{"formula": "monoclinic Sc2Na3SbS6", "sg": "#12", "xc": "HSE06 hybrid DFT", "computed VBM–CBM gap [eV]": 2.57}
{"formula": "monoclinic V2ScNaO7", "sg": "#5", "xc": "r2SCAN meta-GGA", "electron DOS mass m_de [m_e]": 5.1, "N_c at 300 K [per cm³]": 2.9e+20, "energy separation between the two lowest conduction bands [eV]": 0.04, "effective mass of a hole (m*_h) [m_e]": 9.4, "density of states effective mass of holes [m_e]": 16, "VB effective density of states at 300 K [per cm³]": 1.5e+21}
{"formula": "hexagonal Sc2AsS", "sg": "#194", "xc": "r2SCAN meta-GGA", "main component V_zz of the EFG tensor at Sc [×10²¹ V/m²]": -0.65, "electric field gradient asymmetry η at the scandium nucleus": 0.00, "Sc NQCC (absolute value) [MHz]": 3.47, "highest Sc NQR frequency [MHz]": 0.743, "main component V_zz of the EFG tensor at As [×10²¹ V/m²]": 1.70, "electric field gradient asymmetry η at the arsenic nucleus": 0.00}
{"formula": "tetragonal Zn2Cu4Sc", "sg": "#139", "xc": "r2SCAN meta-GGA", "mean Sc Bader volume [Å3]": 11.2, "mean Cu Bader volume [Å3]": 14.6, "mean Zn Bader volume [Å3]": 12.8}
{"formula": "tetragonal GaIr4La2Si3", "sg": "#115", "xc": "r2SCAN meta-GGA", "interband ε_2 averaged over 800–2500 nm": 29}
{"formula": "rhombohedral Zn17Nd2", "sg": "#166", "xc": "r2SCAN meta-GGA", "mean Bader charge on neodymium atoms [e]": 1.42, "mean Bader charge on zinc atoms [e]": -0.17}
{"formula": "tetragonal SnPt9Mg2", "sg": "#123", "xc": "r2SCAN meta-GGA", "mean Mg Bader volume [Å3]": 4.9, "mean Pt Bader volume [Å3]": 18.1, "mean Sn Bader volume [Å3]": 13.4}
{"formula": "delta-caesium lead iodide", "sg": "#62", "xc": "r2SCAN meta-GGA", "r²SCAN bandgap excluding SOC [eV]": 2.86}